Compound  Symmetry  Theory  Result
TaSr2Na3S6  C2/m  DFT (r2SCAN)  average Bader volume per Na atom 9.8 Å^3; average Bader volume per Sr atom 18.3 Å^3; average Bader volume per Ta atom 12.3 Å^3; average Bader volume per S atom 33.9 Å^3
LaAlF6  R-3m  DFT (r2SCAN)  F 2p electron count per atom (filled states) 5.6; occupied F 2p band centre relative to the VBM -2.18 eV
CaNi6Zn6  Immm  DFT (r2SCAN)  plasma frequency ω_p 3.99 eV; v_F,rms 3.97 ×10⁵ m/s; electrical resistivity times electron MFP 13.2 ×10⁻¹⁶ Ω m²; minimum plasma frequency 2.98 eV; largest intraband plasma frequency 5.17 eV; ρλ along the most favorable axis 8.72 ×10⁻¹⁶ Ω m²
C2H8N2O3Pt  P212121  r2SCAN+rVV10  average Bader volume per N atom 13.4 Å^3; average Bader volume per H atom 3.8 Å^3; average Bader volume per Pt atom 23.6 Å^3; average Bader volume per C atom 6.3 Å^3; average Bader volume per O atom 14.8 Å^3
MnCu2LiCl6  C2/c  r2SCAN+U  mean Bader charge on lithium atoms 0.92 e; mean Bader charge on copper atoms 0.87 e; mean Bader charge on manganese atoms 1.46 e; mean Bader charge on chlorine atoms -0.69 e
Au2Pd4Ni  Cmmm  DFT (r2SCAN)  Ni 3d electron count per atom (filled states) 8.7; DOS-weighted average of E − E_F over occupied Ni 3d states -2.18 eV; Pd 4d electron count per atom (filled states) 9.3; DOS-weighted average of E − E_F over occupied Pd 4d states -2.54 eV; Au 5d electron count per atom (filled states) 9.7; DOS-weighted average of E − E_F over occupied Au 5d states -4.00 eV
ZnKSb  P-6m2  r2SCAN+rVV10  zz component of the K electric-field-gradient tensor in its principal axis system -0.95 ×10²¹ V/m²; asymmetry parameter η of the K EFG tensor 0.00; magnitude of e²qQ/h at the K site 1.39 MHz; maximum potassium nuclear quadrupole resonance (NQR) frequency 0.696 MHz; zz component of the Zn electric-field-gradient tensor in its principal axis system 11.2 ×10²¹ V/m²; asymmetry parameter η of the Zn EFG tensor 0.00
Cs2Li2SiO4  P-1  hybrid DFT (HSE06)  calculated band-gap energy 5.53 eV